Computed values

HfMo3N4 [P4/mmm, No. 123] by SevenNet-l3i5 (machine-learned potential) => lowest optical phonon at the zone centre (negative if imaginary) -333.8 cm⁻¹
gold(I) chloride (AuCl) [P63mc, No. 186] by PET-MAD-S 1.6+D3(BJ) (machine-learned potential) => lowest optical phonon at the zone centre (negative if imaginary) -75.29 cm⁻¹